DFT results

With rMS-RPBEl, we obtain for V3WSi2C6 [P3m1] (P3m1 ordering, 0% unlike pairs) (remark: doubtful: the average over energy may be far from the value at the Fermi level itself, and can even change the other way) a mean density of states in a window of roughly ±0.4 eV centred on EF of 0.458 states/eV per atom. With LDA, we obtain for UCoAl4 [P-62m] a mean density of states in a window of roughly ±0.4 eV centred on EF of 1.266 states/eV per atom, a spin polarization around the Fermi energy of 35.71 % and a highest spin moment of any atom of 1.206 μ_B. With r²SCAN, we obtain for Sc6IrCo5 [Cmmm] (+1.5% [001] uniaxial strain) a mean density of states in a window of roughly ±0.4 eV centred on EF of 0.491 states/eV per atom, a spin polarization around the Fermi energy of -13.80 % and a highest spin moment of any atom of 1.170 μ_B. With r²SCAN, we obtain for Ta4V2MnFe [P4/mmm] a mean density of states in a window of roughly ±0.4 eV centred on EF of 0.777 states/eV per atom, a spin polarization around the Fermi energy of 4.78 % and a highest spin moment of any atom of 1.308 μ_B.